Simulation summary

crystal  space group  case  theory  remark  formation energy E_f [eV]
ordered Ge0.0625Si0.9375  Cm  neutral Si vacancy (V_Si) (site 7 of 15), supercell size: 48 atoms, chemical potential limit: Si-rich  MACE-MPA-0 (machine-learned potential)  -  2.2
BCSc  P63/mmc  neutral B vacancy (V_B), 24-atom supercell, referenced to the pure elements  SevenNet-0 (machine-learned potential)  -  1.2
ordered Ga0.5Al0.5N  P3m1  neutral Ga interstitial (Ga_i), 32-atom supercell, referenced to the pure elements  PBE  doubtful: it includes the strain energy of another functional's geometry  10.1
MoSeTe3W  P3m1  neutral interstitial Cu (Cu_i), 24-atom supercell, referenced to the pure elements  PET-OMat-S (machine-learned potential)  doubtful: it includes the strain energy of another functional's geometry  1.6
HfO6Sr2Zr  Pmna  neutral Zr-on-Hf antisite (Zr_Hf), 40-atom supercell, referenced to the pure elements  PBEsol  doubtful  0.5
O6Pb2TiZr  Pm  neutral O vacancy (V_O) (next to 2 Zr), 30-atom supercell, referenced to the pure elements  r²SCAN  -  5.6
InPS4  I-4  neutral In-on-P antisite (In_P), 30-atom supercell, referenced to the pure elements  PBEsol  -  2.4
Cu2Ir  P-3m1  neutral Ir vacancy (V_Ir), biaxially strained by -1.5% in the (0001) plane ({111} in cubic notation), cell of 27 atoms, copper-rich conditions  PBE  -  1.6
In2N5Sc2Y  R-3m  neutral N vacancy (V_N) (next to 6 Sc), 30-atom supercell, referenced to the pure elements  PBEsol  -  4.0
Al2Ga5Sb7  Imm2  neutral Sb vacancy (V_Sb) (site 4 of 4), 28-atom supercell, referenced to the pure elements  AM05  doubtful: it includes the strain energy of another functional's geometry  2.6
spinel Ga2MgO4  -  neutral Mg vacancy (V_Mg), 28-atom supercell, referenced to the pure elements  MACE-MPA-0 (machine-learned potential)  -  8.5
Al6As3P2Sb  Cm  neutral Al vacancy (V_Al) (site 1 of 4), 36-atom supercell, referenced to the pure elements  PBEsol  -  4.1
rhombohedral BiFeO3  R3c  neutral Fe vacancy, 30-atom cell, from the pure elements  r²SCAN  -  5.3
BiPdPtSb  P3m1  neutral Pt-on-Bi antisite (Pt_Bi), 36-atom supercell, referenced to the pure elements  PBE  -  1.0
ordered Sn0.75Si0.25S2  -  neutral Si-on-Sn antisite (Si_Sn) (site 1 of 2) in a sheet, 24-atom supercell, referenced to the pure elements  rev-vdW-DF2  doubtful: it includes the strain energy of another functional's geometry  -0.8
cubic Li3Sb  -  neutral Sb vacancy (V_Sb), supercell size: 64 atoms, chemical potential limit: Li-rich  PBEsol  doubtful  0.7
Zr2CuSe4  I41/amd  neutral Cu-on-Se antisite, 28-atom cell, from the pure elements  PET-MAD-S 1.6 (machine-learned potential)  -  4.1
CSi7  Amm2  neutral interstitial O (O_i), supercell size: 32 atoms, chemical potential limit: Si-rich  PBE  -  -3.0
AlCu2GaSe4  I-4  neutral Se interstitial (Se_i), 40-atom supercell, referenced to the pure elements  optB88-vdW  doubtful: it includes the strain energy of another functional's geometry  3.4
Al5N6Sc  R3  neutral Al vacancy (V_Al) (site 2 of 3), 24-atom supercell, referenced to the pure elements  r²SCAN  -  9.2
rutile IrO2  -  neutral O vacancy (V_O), supercell size: 24 atoms, chemical potential limit: Ir-rich  LDA  doubtful: it includes the strain energy of another functional's geometry  2.4
ordered W0.75Mo0.25Si2  P2/m  neutral W vacancy (V_W) (site 1 of 2), 24-atom supercell, referenced to the pure elements  rev-vdW-DF2  doubtful: it includes the strain energy of another functional's geometry  2.9
WMoSi4  P4/mmm  neutral Mo vacancy, 24-atom cell, from the pure elements  r²SCAN  doubtful: it includes the strain energy of another functional's geometry  4.4
WMoS2Se2  Cm  neutral W vacancy, 36-atom cell, from the pure elements  PBE  doubtful: it includes the strain energy of another functional's geometry  5.8